Calculated properties

* SnTiSe4, 2D form, on the lattice of HfSnSe4: PBEsol work function φ 5.92 eV
* NiAs-type SnPt [P6_3/mmc], -2% uniaxial strain along [11-20]: r2SCAN electronic DOS g(EF) 0.364 states/eV per atom, mean Fermi velocity ⟨vF⟩ 10.22 10⁵ m/s